{"compound": "monoclinic Ca2N2F", "space_group": "C2/c", "method": "r²SCAN-L", "electronic density of states near the Fermi level (within about 0.2 eV) [states/eV per atom]": 0.288}
{"compound": "tetragonal ZrAuAl2 intermetallic", "space_group": "P4/mmm", "method": "OFR2", "electronic density of states near the Fermi level (within about 0.2 eV) [states/eV per atom]": 0.394, "average Fermi velocity [10⁵ m/s]": 6.167}
{"compound": "cubic trichromium silicide", "space_group": "Fm-3m", "system": "constrained to the Co3Si lattice", "method": "PBEsol+SOC", "electronic density of states near the Fermi level (within about 0.2 eV) [states/eV per atom]": 0.912, "highest spin moment of any atom [μB]": 0.015}
{"compound": "hexagonal lanthanum aluminum germanide", "space_group": "P6/mmm", "method": "vdW-DF-C09", "electronic density of states near the Fermi level (within about 0.2 eV) [states/eV per atom]": 0.337}
{"compound": "Y6SnSiC2", "space_group": "Fm-3m", "method": "r2SCAN", "electronic density of states near the Fermi level (within about 0.2 eV) [states/eV per atom]": 0.409}
{"compound": "orthorhombic WPt2Cu intermetallic", "space_group": "Pmmm", "method": "HISS+SOC", "electronic density of states near the Fermi level (within about 0.2 eV) [states/eV per atom]": 0.451, "average Fermi velocity [10⁵ m/s]": 6.157}
{"compound": "tetragonal HfPS", "space_group": "P4/nmm", "method": "LDA (VWN)", "electronic density of states near the Fermi level (within about 0.2 eV) [states/eV per atom]": 0.283}
{"compound": "HfVTi2N4", "space_group": "Pmm2", "method": "HSE06", "electronic density of states near the Fermi level (within about 0.2 eV) [states/eV per atom]": 0.396}